4H-silicon carbide, Zn_C, 4H structure, h site of the C sublattice, defect charge -1, 1 unpaired e⁻, scattering by free carriers omitted, mean over directions / PBEsol (partly with r²SCAN force constants) + T-matrix and Boltzmann transport (remark: the same calculation in r2SCAN missed its lab check on dopants that give free carriers; the defect's scattering is probably a little low; leaves out scattering by the defect's spin or reorientation; rough, as it's largely extrapolated to long waves; rough, as its electronic state depends on the k-points; sensitive to a small gap between the defect's levels) / κph (T = 300 K, n_def = 1 × 10²¹ cm⁻³): 35.7 W m-1 K-1
indium gallium zinc oxide (space group R3m, #160), gallium monovacancy (V_Ga), ordered cell, q = -3, no phonon-electron scattering, n_def = 1e20 cm⁻³, isotropic average / PBEsol (partly with r²SCAN force constants) + T-matrix and Boltzmann transport (remark: the same calculation in r2SCAN missed its lab check on dopants that give free carriers; the defect's scattering is probably a little low; the real, disordered material conducts heat much less well; a lower structure may have been missed; this charge state may not be the stable one) / lattice thermal conductivity κL at 300 K for a boundary mean free path of 20 nm: 4.20 W m-1 K-1 / lattice thermal conductivity κL at 300 K for a boundary mean free path of 100 nm: 6.66 W m-1 K-1 / lattice thermal conductivity κL at 300 K for a boundary mean free path of 1000 nm: 10.9 W m-1 K-1
wurtzite aluminum nitride (space group P6₃mc, #186), nitrogen monovacancy (V_N), +3 charge state, 1 × 10²⁰ defects per cm³, excluding scattering by free carriers, isotropic average / HSE06 (partly with r²SCAN force constants) + T-matrix and Boltzmann transport (remark: the same calculation in r2SCAN missed its lab check on dopants that give free carriers; the defect's scattering is probably a little low; a lower structure may have been missed; this charge state may not be the stable one) / lattice thermal conductivity κL at 300 K for a boundary mean free path of 20 nm: 25.0 W m-1 K-1 / lattice thermal conductivity κL at 300 K for a boundary mean free path of 100 nm: 48.0 W m-1 K-1 / lattice thermal conductivity κL at 300 K for a boundary mean free path of 1000 nm: 81.9 W m-1 K-1
β-silicon nitride, B_Si, -1 charge state, 1 × 10²⁰ defects per cm³, excluding scattering by free carriers, isotropic average / PBEsol (partly with r²SCAN force constants) + T-matrix and Boltzmann transport (remark: the same calculation in r2SCAN missed its lab check on dopants that give free carriers; the defect's scattering is probably a little low; this method makes the pure crystal's conductivity far too high) / lattice thermal conductivity κL at 300 K including only the force-constant perturbation of the defect: 143 W m-1 K-1